Relaxed structures from a DFT study of interstitial H near the interface of orthorhombic HfO2(100) on amorphous Al2O3

They can include metastable forms and reference structures, such as a clean host or a free molecule. Learned potentials proposed many of the starting structures, and made any amorphous part.

A periodic cell (Al54HHf50O181, charge +1), relaxed in r2SCAN:
286
Lattice="11.2608 0 0 0.0512 11.2991 0 0 0 24.4026" pbc="T T T"
O 7.085 3.94 0.025
O 6.164 1.582 0.088
O 3.607 8.151 0.112
O 7.459 8.7 0.147
O 4.492 10.736 0.094
O 1.375 3.403 0.156
O 4.664 4.466 0.238
O 8.58 6.101 0.161
O 10.05 10.047 0.378
O 8.967 2.175 0.524
O 11.081 6.457 0.534
O 1.813 10.95 0.548
Hf 6.409 11.045 0.928
Hf 1.897 1.661 1.12
Hf 8.821 4.232 1.137
Hf 4.123 6.37 1.058
Hf 11.061 8.332 1.226
Hf 1.065 5.061 1.414
Hf 9.846 0.617 1.55
Hf 5.515 3.021 1.458
Hf 7.514 7.189 1.508
Hf 3.251 9.694 1.457
O 3.761 1.793 1.822
O 8.151 10.893 1.976
O 10.594 4.027 2.078
O 1.548 8.54 2.072
O 5.901 6.132 2.229
O 9.425 7.893 2.409
O 0.437 1.137 2.492
O 7.298 3.394 2.544
O 2.804 5.616 2.524
O 5.097 10.165 2.46
O 6.051 1.195 2.678
O 3.867 7.95 2.716
O 1.631 3.375 2.762
O 8.34 5.638 2.786
O 10.568 10.205 2.833
O 0.402 6.345 3.134
O 7.095 8.493 3.131
O 2.665 10.861 3.149
O 9.38 1.739 3.236
O 4.882 3.905 3.239
Hf 4.34 0.632 3.699
Hf 8.79 9.617 3.682
Hf 11.111 2.88 3.76
Hf 6.579 5.099 3.847
Hf 2.122 7.393 3.772
Hf 7.531 1.823 4.056
Hf 3.063 4.065 4.099
Hf 9.851 6.333 4.064
Hf 5.316 8.615 4.076
Hf 0.817 10.848 4.087
O 3.16 1.994 4.62
O 0.949 8.804 4.649
O 7.691 11.049 4.624
O 9.959 4.297 4.663
O 5.433 6.566 4.698
O 0.152 1.284 5.119
O 2.408 5.809 5.127
O 9.182 8.072 5.075
O 4.674 10.358 5.108
O 6.911 3.521 5.173
O 5.772 1.292 5.339
O 1.298 3.537 5.382
O 8.062 5.8 5.373
O 3.544 8.085 5.353
O 10.319 10.327 5.397
O 8.789 2.013 5.835
O 11.064 6.535 5.832
O 6.578 8.813 5.823
O 2.067 11.039 5.846
O 4.308 4.271 5.852
Hf 1.945 1.782 6.373
Hf 8.713 4.059 6.388
Hf 4.214 6.332 6.38
Hf 10.962 8.593 6.367
Hf 6.485 10.858 6.356
Hf 9.948 0.609 6.694
Hf 5.475 2.857 6.719
Hf 0.963 5.117 6.71
Hf 7.733 7.387 6.697
Hf 3.251 9.652 6.711
O 6.055 6.209 7.249
O 3.766 1.686 7.282
O 10.533 3.953 7.293
O 1.53 8.518 7.279
O 8.284 10.765 7.294
O 0.473 1.104 7.718
O 2.738 5.634 7.713
O 9.503 7.912 7.739
O 7.247 3.392 7.75
O 5.048 10.159 7.779
O 6.13 1.131 7.997
O 1.614 3.364 8.021
O 8.418 5.639 7.995
O 3.902 7.907 7.958
O 10.626 10.148 7.989
O 9.382 1.732 8.482
O 4.897 3.947 8.487
O 0.39 6.236 8.484
O 7.165 8.472 8.465
O 2.703 10.733 8.498
Hf 4.372 0.583 9.011
Hf 11.079 2.836 9.012
Hf 6.6 5.121 8.989
Hf 2.127 7.354 8.968
Hf 8.835 9.678 9.025
Hf 3.086 3.995 9.339
Hf 9.845 6.348 9.332
Hf 5.356 8.574 9.341
Hf 0.837 10.773 9.265
Hf 7.572 1.825 9.373
O 5.378 6.519 9.804
O 3.166 1.946 9.902
O 0.924 8.74 9.887
O 10.002 4.307 9.964
O 7.69 11.106 9.958
O 2.414 5.722 10.242
O 0.192 1.191 10.272
O 6.991 3.557 10.34
O 9.27 8.086 10.367
O 4.723 10.321 10.481
O 8.027 5.841 10.581
O 3.522 8.041 10.607
O 10.269 10.395 10.596
O 5.714 1.347 10.668
O 1.301 3.458 10.702
O 6.708 8.872 11.008
O 8.847 2.012 11.165
O 4.356 4.239 11.179
O 2.069 10.868 11.168
O 11.023 6.555 11.296
Hf 1.864 1.551 11.491
Hf 8.638 4.083 11.594
Hf 4.135 6.272 11.562
Hf 11.037 8.732 11.606
Hf 6.486 10.858 11.68
Hf 0.903 5.037 11.909
Hf 7.805 7.451 11.861
Hf 9.957 0.576 12.148
Hf 3.386 9.525 12.064
Hf 5.351 2.767 12.167
O 5.933 6.738 12.342
O 10.439 4.124 12.648
O 3.431 1.942 12.684
O 2.506 5.828 12.727
O 1.514 8.473 12.718
O 8.384 10.598 12.67
O 0.373 1.598 12.899
O 7.1 3.505 12.954
O 9.636 8.092 13.044
O 5.212 9.803 13.148
O 11.055 10.28 13.097
O 6.119 0.988 13.166
O 8.513 5.744 13.16
O 3.824 7.716 13.352
Al 9.992 6.536 13.834
O 9.365 2.004 13.902
Al 10.934 2.942 13.919
O 1.403 3.782 13.883
Al 5.59 7.782 13.857
O 7.377 8.119 13.854
O 2.841 10.397 13.853
Al 2.134 7.125 13.964
Al 2.926 2.812 14.145
O 4.436 3.733 14.109
O 0.4 6.186 14.143
Al 8.622 9.455 14.089
Al 1.183 9.842 14.17
Al 7.881 2.815 14.366
Al 7.583 5.848 14.728
Al 6.332 0.413 14.813
O 5.849 6.077 14.773
Al 4.192 9.946 14.965
Al 4.434 5.11 15.17
O 1.54 8.331 15.23
O 7.621 10.525 15.193
Al 1.013 4.92 15.349
O 2.74 5.783 15.316
O 8.058 4.268 15.409
O 5.239 8.516 15.447
O 6.943 1.893 15.481
O 2.386 2.03 15.518
O 10.744 3.919 15.534
O 9.1 6.677 15.462
O 9.69 9.217 15.578
O 0.753 10.908 15.608
H 9.261 7.655 15.673
O 4.943 0.042 15.766
Al 1.67 0.855 16.482
O 3.192 9.903 16.464
Al 10.941 9.942 16.596
Al 9.326 4.035 16.654
Al 8.292 10.22 16.815
O 4.421 4.852 16.927
Al 2.179 8.589 16.889
Al 6.066 8.131 16.962
Al 7.297 1.959 17.184
O 9.045 2.369 17.223
O 1.138 5.24 17.179
O 7.805 8.58 17.344
O 6.636 6.434 17.38
Al 2.905 5.639 17.467
O 9.81 10.917 17.511
Al 4.316 10.953 17.455
O 7.317 0.256 17.697
O 0.505 1.445 17.701
O 3.079 7.36 17.732
O 2.778 0.608 17.847
O 0.705 9.118 17.782
O 6.429 3.194 17.926
Al 5.915 4.831 17.886
O 5.278 9.376 17.883
O 8.913 5.118 17.989
Al 8.425 6.931 17.979
Al 10.107 1.266 18.133
O 10.24 7.149 18.312
Al 0.192 5.846 18.575
O 5.048 0.267 18.969
Al 1.652 1.097 19.151
O 3.088 5.334 19.277
Al 0.044 8.331 19.311
Al 6.893 0.067 19.416
O 1.2 6.979 19.47
O 5.836 4.948 19.647
Al 4.954 9.219 19.578
O 10.117 2.078 19.738
O 1.651 2.844 19.723
Al 3.03 7.236 19.739
O 10.793 4.704 19.753
O 7.903 6.828 19.76
O 4.942 7.472 19.837
O 3.182 9.186 19.815
Al 9.011 5.092 20
O 0.533 11.161 19.955
O 8.67 0.137 20.118
O 9.779 8.884 20.148
Al 3.025 3.874 20.223
O 6.737 1.611 20.319
O 4.42 2.834 20.269
O 8.076 3.669 20.311
O 6.392 9.947 20.322
Al 4.462 1.081 20.41
Al 0.058 3.164 20.39
Al 6.228 3.366 20.415
Al 6.223 6.455 20.367
O 2.768 0.571 20.498
Al 8.527 1.928 20.636
Al 2.045 10.233 20.736
Al 10.202 10.578 20.654
O 0.823 8.919 20.966
Al 8.878 7.698 21.186
O 9.266 5.976 21.57
O 3.017 7.157 21.787
O 5.006 0.309 21.944
O 2.504 4.28 21.919
O 0.193 2.737 22.098
O 6.372 6.25 22.086
O 7.704 8.707 22.06
Al 6.326 10.26 22.072
O 6.153 3.517 22.241
O 8.674 2.06 22.404
O 0.458 6.325 22.433
Al 0.284 8.086 22.402
O 2.761 10.087 22.413
O 10.28 10.554 22.407
O 5.265 8.88 22.537
Al 2.122 5.882 22.634
Al 3.566 8.536 22.79
Al 1.773 2.968 22.892
O 9.828 7.974 22.891
Al 3.654 0.157 23.089
Al 6.542 7.777 23.127
Al 7.196 2.482 23.333
Al 10.022 5.985 23.303
O 2.725 1.603 23.397
Al 10.129 2.459 23.415
Al 6.004 4.965 23.392
Al 8.818 9.583 23.405
O 7.411 10.86 23.38
O 9.998 4.214 23.773
O 0.826 8.901 23.83
Al 0.281 10.653 23.8
O 11.124 1.108 24.222
O 5.883 6.669 24.335
O 2.415 5.827 24.362

A periodic cell (Al54HHf50O181, charge +1), relaxed in r2SCAN:
286
Lattice="11.2608 0 0 0.0512 11.2991 0 0 0 24.4026" pbc="T T T"
O 7.084 3.934 0.029
O 6.167 1.572 0.095
O 3.608 8.14 0.114
O 7.468 8.67 0.124
O 4.491 10.719 0.09
O 1.382 3.388 0.169
O 4.662 4.452 0.239
O 8.583 6.093 0.167
O 10.047 10.031 0.371
O 8.958 2.171 0.523
O 11.084 6.449 0.53
O 1.814 10.94 0.538
Hf 6.405 11.041 0.93
Hf 1.901 1.645 1.127
Hf 8.819 4.231 1.142
Hf 4.127 6.36 1.054
Hf 11.061 8.32 1.221
Hf 1.067 5.056 1.418
Hf 9.843 0.611 1.55
Hf 5.517 3.02 1.463
Hf 7.519 7.19 1.507
Hf 3.252 9.688 1.461
O 3.764 1.792 1.824
O 8.148 10.884 1.969
O 10.593 4.027 2.078
O 1.546 8.543 2.069
O 5.9 6.143 2.225
O 9.425 7.896 2.411
O 0.434 1.142 2.493
O 2.803 5.622 2.525
O 5.096 10.171 2.462
O 7.296 3.401 2.553
O 6.054 1.199 2.687
O 3.865 7.958 2.723
O 1.629 3.382 2.773
O 8.338 5.643 2.793
O 10.563 10.215 2.835
O 0.399 6.354 3.132
O 7.094 8.498 3.131
O 2.662 10.874 3.142
O 9.376 1.74 3.235
O 4.881 3.914 3.24
Hf 4.338 0.642 3.704
Hf 8.786 9.626 3.685
Hf 11.106 2.89 3.764
Hf 2.119 7.402 3.774
Hf 6.575 5.112 3.851
Hf 7.53 1.838 4.066
Hf 3.062 4.077 4.105
Hf 9.848 6.348 4.069
Hf 5.316 8.626 4.081
Hf 0.815 10.861 4.089
O 3.16 2.008 4.622
O 0.949 8.819 4.648
O 7.689 11.062 4.624
O 9.954 4.311 4.666
O 5.431 6.578 4.703
O 0.15 1.299 5.123
O 2.406 5.825 5.13
O 9.18 8.09 5.082
O 4.675 10.373 5.11
O 6.909 3.542 5.187
O 5.775 1.311 5.349
O 1.296 3.553 5.387
O 8.059 5.822 5.383
O 3.544 8.102 5.361
O 10.32 10.345 5.397
O 8.787 2.035 5.841
O 11.062 6.556 5.83
O 6.575 8.829 5.832
O 2.068 11.057 5.846
O 4.308 4.29 5.857
Hf 1.945 1.801 6.377
Hf 8.71 4.084 6.397
Hf 4.213 6.354 6.389
Hf 10.963 8.613 6.368
Hf 6.487 10.877 6.362
Hf 9.95 0.629 6.697
Hf 5.477 2.881 6.732
Hf 0.961 5.14 6.714
Hf 7.734 7.408 6.714
Hf 3.253 9.673 6.717
O 3.767 1.714 7.28
O 10.528 3.977 7.294
O 6.05 6.239 7.266
O 1.529 8.544 7.28
O 8.289 10.782 7.291
O 0.472 1.132 7.727
O 2.736 5.659 7.717
O 7.252 3.421 7.779
O 9.507 7.942 7.755
O 5.048 10.188 7.782
O 6.13 1.16 8.007
O 1.607 3.393 8.023
O 8.411 5.672 8.008
O 3.901 7.934 7.973
O 10.636 10.174 7.983
O 9.38 1.751 8.487
O 4.897 3.984 8.494
O 0.388 6.268 8.475
O 7.168 8.501 8.489
O 2.702 10.76 8.503
Hf 4.37 0.614 9.014
Hf 11.071 2.868 9.015
Hf 6.597 5.157 9.011
Hf 2.118 7.396 8.977
Hf 8.851 9.704 9.025
Hf 3.075 4.05 9.331
Hf 9.849 6.383 9.349
Hf 0.833 10.801 9.276
Hf 7.573 1.865 9.386
Hf 5.357 8.615 9.36
O 5.379 6.562 9.829
O 3.171 1.992 9.889
O 0.923 8.777 9.901
O 7.688 11.128 9.941
O 9.993 4.338 9.957
O 2.423 5.777 10.242
O 0.188 1.225 10.293
O 6.936 3.587 10.386
O 9.242 8.12 10.402
O 4.738 10.367 10.484
O 8.034 5.86 10.606
O 3.523 8.112 10.625
O 10.284 10.406 10.579
O 5.706 1.375 10.682
O 1.306 3.508 10.7
O 6.646 8.887 11.077
O 8.824 2.054 11.157
O 4.317 4.298 11.179
O 11.04 6.59 11.237
O 2.093 10.915 11.175
Hf 1.888 1.603 11.482
Hf 8.651 4.133 11.627
Hf 4.119 6.34 11.564
Hf 11.026 8.736 11.624
Hf 6.522 10.919 11.681
Hf 0.865 5.072 11.92
Hf 7.805 7.469 11.908
Hf 9.986 0.613 12.122
Hf 5.387 2.873 12.107
Hf 3.423 9.624 12.081
O 5.955 6.64 12.384
O 10.445 4.072 12.608
O 8.415 10.626 12.609
O 3.48 1.941 12.668
O 2.461 5.926 12.726
O 1.513 8.506 12.739
O 0.417 1.602 12.91
O 7.091 3.66 12.98
O 9.63 8.132 13.112
O 11.057 10.313 13.082
O 6.419 1.198 13.158
O 8.578 5.803 13.245
O 5.201 10.186 13.227
O 3.899 7.802 13.329
O 9.356 1.926 13.835
O 1.411 3.824 13.833
O 7.312 8.254 13.786
Al 10.919 2.919 13.9
Al 5.641 7.611 13.924
O 2.818 10.402 13.888
Al 2.115 7.172 13.978
Al 8.621 9.52 14.04
Al 2.922 2.824 14.11
O 4.429 3.748 14.08
Al 7.742 2.55 14.223
Al 9.861 6.727 14.207
Al 1.162 9.866 14.17
O 0.291 6.218 14.251
Al 6.216 0.347 14.718
Al 7.596 5.526 14.732
O 5.89 5.991 14.834
Al 4.168 9.918 14.979
O 7.588 10.558 15.132
Al 4.412 5.078 15.183
O 1.524 8.351 15.244
Al 0.999 4.905 15.331
O 2.744 5.804 15.298
O 8.066 3.977 15.371
O 5.213 8.455 15.432
O 6.84 1.791 15.501
O 2.358 2.097 15.51
O 10.782 3.814 15.524
O 9.681 9.346 15.536
O 0.77 10.932 15.624
O 8.82 6.537 15.687
O 4.894 0.018 15.779
H 8.268 8.197 16.247
Al 1.652 0.914 16.478
O 3.219 9.834 16.512
Al 9.343 3.85 16.598
Al 10.954 9.952 16.594
Al 8.318 10.332 16.718
O 4.395 4.799 16.932
Al 2.171 8.55 16.907
Al 5.963 8.017 16.957
O 7.813 8.534 17.066
Al 7.262 1.913 17.163
O 9.027 2.23 17.237
O 1.154 5.184 17.169
O 6.608 6.378 17.425
Al 2.897 5.601 17.483
Al 4.31 10.931 17.458
O 9.815 10.873 17.554
O 7.292 0.203 17.694
O 0.488 1.444 17.723
Al 8.522 6.656 17.722
O 3.109 7.322 17.724
O 2.777 0.616 17.821
O 0.692 9.087 17.775
O 6.413 3.141 17.948
Al 5.876 4.765 17.911
O 5.357 9.333 17.889
O 8.971 4.926 17.953
Al 10.103 1.207 18.209
O 10.249 7.066 18.243
Al 0.203 5.784 18.56
O 5.036 0.205 18.985
Al 1.655 1.082 19.146
O 3.092 5.308 19.287
Al 11.286 8.275 19.274
Al 6.905 0.038 19.418
O 1.206 6.947 19.435
Al 4.975 9.197 19.579
O 1.66 2.825 19.736
O 5.807 4.903 19.664
O 7.957 6.731 19.67
Al 3.044 7.208 19.745
O 10.127 2.08 19.775
O 10.806 4.696 19.781
O 4.969 7.446 19.832
O 3.196 9.155 19.799
O 0.529 11.14 19.935
Al 9.011 5.061 19.998
O 8.701 0.127 20.077
O 9.771 8.843 20.106
Al 3.037 3.849 20.238
O 6.741 1.57 20.329
O 4.42 2.793 20.278
O 8.065 3.644 20.321
Al 6.267 6.418 20.325
O 6.415 9.924 20.329
Al 4.457 1.043 20.414
Al 0.073 3.157 20.413
Al 6.226 3.328 20.43
O 2.763 0.535 20.484
Al 8.533 1.912 20.644
Al 10.213 10.531 20.637
Al 2.043 10.198 20.717
O 0.811 8.889 20.939
Al 8.874 7.653 21.141
O 9.258 5.948 21.572
O 3.019 7.14 21.779
O 4.995 0.277 21.946
O 2.517 4.265 21.929
O 7.712 8.667 22.034
O 0.206 2.73 22.117
O 6.393 6.223 22.056
Al 6.32 10.24 22.077
O 6.153 3.485 22.251
O 8.68 2.039 22.41
O 0.461 6.309 22.425
Al 0.283 8.07 22.392
O 2.758 10.059 22.398
O 10.279 10.523 22.39
O 5.27 8.853 22.53
Al 2.124 5.868 22.634
Al 3.571 8.516 22.79
Al 1.783 2.959 22.907
O 9.831 7.951 22.878
Al 3.64 0.131 23.089
Al 6.552 7.742 23.101
Al 10.02 5.976 23.298
O 2.727 1.587 23.397
Al 7.211 2.469 23.351
Al 10.132 2.451 23.42
Al 6.005 4.948 23.381
Al 8.819 9.55 23.391
O 7.411 10.833 23.374
O 9.997 4.205 23.776
O 0.825 8.888 23.819
Al 0.273 10.637 23.794
O 11.114 1.091 24.222
O 5.877 6.644 24.309
O 2.415 5.816 24.36

A periodic cell (Al54HHf50O181, net moment 1 μB), relaxed in r2SCAN:
286
Lattice="11.2608 0 0 0.0512 11.2991 0 0 0 24.4026" pbc="T T T"
O 7.095 3.955 0.023
O 6.171 1.596 0.085
O 3.614 8.159 0.115
O 7.485 8.683 0.125
O 4.502 10.737 0.095
O 1.387 3.411 0.161
O 4.671 4.472 0.231
O 8.59 6.107 0.164
O 10.057 10.052 0.374
O 8.968 2.185 0.517
O 11.091 6.47 0.531
O 1.827 10.963 0.539
Hf 6.409 11.071 0.946
Hf 1.905 1.672 1.131
Hf 8.828 4.245 1.144
Hf 4.133 6.377 1.057
Hf 11.067 8.34 1.232
Hf 1.072 5.075 1.42
Hf 5.523 3.038 1.46
Hf 7.528 7.202 1.512
Hf 3.259 9.704 1.468
Hf 9.85 0.626 1.554
O 3.77 1.806 1.817
O 8.157 10.901 1.968
O 10.603 4.035 2.075
O 1.556 8.553 2.07
O 5.913 6.142 2.218
O 9.432 7.906 2.412
O 0.443 1.149 2.496
O 7.306 3.407 2.543
O 2.81 5.63 2.521
O 5.103 10.182 2.463
O 6.056 1.209 2.678
O 3.874 7.965 2.719
O 1.637 3.387 2.763
O 8.348 5.652 2.791
O 10.572 10.221 2.833
O 0.406 6.362 3.131
O 7.1 8.508 3.127
O 2.669 10.877 3.149
O 9.386 1.751 3.232
O 4.887 3.922 3.233
Hf 4.346 0.645 3.714
Hf 8.799 9.629 3.697
Hf 11.119 2.893 3.77
Hf 2.129 7.41 3.782
Hf 6.586 5.116 3.854
Hf 7.54 1.836 4.069
Hf 3.069 4.079 4.107
Hf 9.859 6.347 4.082
Hf 5.324 8.63 4.089
Hf 0.821 10.864 4.102
O 3.162 2.009 4.622
O 0.953 8.822 4.648
O 7.69 11.062 4.616
O 9.963 4.309 4.663
O 5.437 6.579 4.693
O 0.154 1.301 5.132
O 2.412 5.824 5.122
O 9.186 8.088 5.082
O 4.677 10.373 5.111
O 6.914 3.537 5.172
O 5.779 1.306 5.338
O 1.302 3.553 5.378
O 8.069 5.813 5.38
O 3.554 8.098 5.356
O 10.32 10.346 5.392
O 8.79 2.023 5.834
O 4.315 4.286 5.844
O 11.069 6.554 5.833
O 6.587 8.826 5.821
O 2.061 11.053 5.856
Hf 1.943 1.802 6.393
Hf 8.715 4.068 6.403
Hf 4.218 6.351 6.391
Hf 10.969 8.623 6.389
Hf 6.49 10.871 6.369
Hf 9.952 0.616 6.722
Hf 5.48 2.871 6.726
Hf 0.967 5.135 6.719
Hf 7.74 7.403 6.716
Hf 3.247 9.666 6.737
O 6.059 6.235 7.249
O 3.769 1.697 7.277
O 10.536 3.967 7.296
O 1.538 8.507 7.269
O 8.291 10.764 7.288
O 2.741 5.654 7.704
O 0.469 1.143 7.753
O 7.247 3.409 7.752
O 9.518 7.926 7.751
O 5.065 10.162 7.777
O 6.128 1.143 7.995
O 1.632 3.38 8.004
O 8.416 5.656 8.003
O 3.905 7.918 7.97
O 10.646 10.184 7.988
O 9.363 1.75 8.477
O 4.905 3.992 8.462
O 0.39 6.235 8.483
O 7.173 8.476 8.475
O 2.719 10.72 8.505
Hf 4.369 0.587 9.015
Hf 11.085 2.84 9.015
Hf 6.602 5.138 9.002
Hf 2.119 7.377 8.983
Hf 8.872 9.678 9.033
Hf 3.103 4.027 9.328
Hf 7.566 1.829 9.396
Hf 9.851 6.338 9.355
Hf 5.362 8.585 9.358
Hf 0.853 10.843 9.364
O 5.377 6.532 9.817
O 3.301 2.037 9.921
O 0.931 8.737 9.907
O 7.695 11.089 9.939
O 9.973 4.296 9.961
O 2.419 5.739 10.241
O 6.949 3.571 10.342
O 11.213 1.233 10.409
O 9.25 8.073 10.388
O 4.71 10.334 10.491
O 1.287 3.468 10.637
O 8.024 5.83 10.61
O 3.52 8.058 10.625
O 10.273 10.348 10.609
O 5.744 1.328 10.668
O 6.678 8.855 11.033
O 8.739 2.01 11.202
O 4.347 4.275 11.188
O 11.04 6.549 11.249
O 2.008 10.818 11.244
Hf 1.838 1.551 11.373
Hf 8.611 4.074 11.623
Hf 4.116 6.291 11.576
Hf 11.033 8.703 11.618
Hf 6.501 10.86 11.678
Hf 0.876 5.024 11.892
Hf 7.796 7.437 11.893
Hf 9.992 0.608 12.119
Hf 5.324 2.764 12.129
Hf 3.383 9.547 12.084
O 5.928 6.709 12.364
O 3.435 1.909 12.632
O 10.435 4.077 12.609
O 8.373 10.59 12.632
O 2.454 5.865 12.723
O 1.496 8.472 12.759
O 0.4 1.57 12.926
O 7.059 3.532 12.966
O 9.631 8.061 13.085
O 10.988 10.252 13.148
O 6.195 1.015 13.166
O 8.514 5.738 13.244
O 5.197 9.888 13.191
O 3.833 7.721 13.374
O 1.394 3.797 13.848
O 7.35 8.196 13.818
O 9.356 1.985 13.876
Al 10.937 2.914 13.896
Al 5.605 7.719 13.889
O 2.828 10.384 13.89
Al 2.112 7.132 13.983
Al 8.644 9.463 14.016
Al 2.891 2.775 14.075
O 4.399 3.711 14.085
Al 9.903 6.583 14.064
O 0.337 6.193 14.216
Al 1.165 9.839 14.168
Al 7.835 2.731 14.322
Al 6.363 0.349 14.782
Al 7.586 5.723 14.819
O 5.856 6.03 14.788
Al 4.207 9.93 14.957
Al 4.419 5.072 15.156
O 7.743 10.528 15.206
Al 1.009 4.895 15.335
O 2.737 5.776 15.317
O 1.539 8.333 15.262
O 8.034 4.131 15.441
O 6.939 1.827 15.488
O 2.364 2.061 15.5
O 10.762 3.858 15.527
O 5.25 8.489 15.459
O 8.97 6.617 15.629
O 9.843 9.112 15.555
O 0.754 10.919 15.616
O 4.991 0 15.773
H 9.582 8.188 15.808
Al 1.672 0.881 16.471
O 3.217 9.9 16.48
Al 9.352 3.967 16.635
Al 10.999 9.978 16.657
O 4.417 4.828 16.919
Al 2.207 8.587 16.898
Al 8.209 10.265 16.894
Al 6.089 8.112 16.966
Al 7.292 1.974 17.173
O 1.149 5.208 17.175
O 9.045 2.323 17.259
O 7.829 8.587 17.305
Al 2.908 5.629 17.448
O 6.651 6.406 17.356
O 9.78 10.889 17.492
Al 4.333 10.956 17.453
O 7.275 0.279 17.725
O 0.485 1.398 17.711
Al 8.517 6.864 17.74
O 3.101 7.348 17.73
O 2.793 0.638 17.831
O 0.753 9.147 17.819
O 6.419 3.187 17.943
Al 5.905 4.824 17.883
O 5.322 9.38 17.887
O 8.987 5.07 17.965
Al 10.089 1.23 18.192
O 10.288 7.162 18.243
Al 0.204 5.839 18.552
O 5.037 0.256 18.997
Al 1.653 1.098 19.144
O 3.105 5.332 19.267
Al 0.061 8.318 19.308
Al 6.885 0.093 19.443
O 1.218 6.97 19.458
O 5.831 4.951 19.643
Al 4.979 9.227 19.579
O 1.661 2.849 19.713
O 7.957 6.797 19.688
Al 3.056 7.227 19.729
O 10.145 2.109 19.761
O 10.813 4.734 19.766
O 4.978 7.478 19.828
O 3.203 9.184 19.811
O 0.532 11.157 19.948
Al 9.014 5.119 19.963
O 8.713 0.17 20.052
O 9.794 8.885 20.128
Al 3.036 3.878 20.218
O 6.757 1.62 20.345
O 4.427 2.831 20.276
O 8.082 3.689 20.297
Al 6.277 6.459 20.329
O 6.414 9.964 20.337
Al 4.444 1.082 20.425
Al 0.08 3.197 20.401
Al 6.237 3.374 20.415
O 2.755 0.569 20.496
Al 8.549 1.962 20.633
Al 2.054 10.223 20.732
Al 10.212 10.573 20.65
O 0.834 8.912 20.964
Al 8.882 7.691 21.145
O 9.273 5.981 21.561
O 3.036 7.157 21.782
O 2.515 4.286 21.914
O 4.997 0.31 21.951
O 7.719 8.702 22.038
O 0.212 2.753 22.105
O 6.402 6.253 22.059
Al 6.322 10.267 22.088
O 6.167 3.524 22.24
O 8.69 2.071 22.4
O 0.47 6.33 22.43
Al 0.291 8.088 22.406
O 2.772 10.083 22.408
O 10.28 10.558 22.399
O 5.278 8.877 22.536
Al 2.134 5.888 22.631
Al 3.58 8.534 22.792
Al 1.788 2.981 22.9
O 9.837 7.977 22.884
Al 3.648 0.155 23.103
Al 6.564 7.769 23.108
Al 7.215 2.495 23.341
Al 10.024 5.995 23.295
O 2.735 1.612 23.394
Al 10.141 2.472 23.418
Al 6.016 4.975 23.383
Al 8.824 9.573 23.401
O 7.417 10.858 23.381
O 10.005 4.224 23.772
O 0.833 8.912 23.827
Al 0.283 10.66 23.802
O 11.128 1.115 24.221
O 5.883 6.668 24.311
O 2.424 5.833 24.358
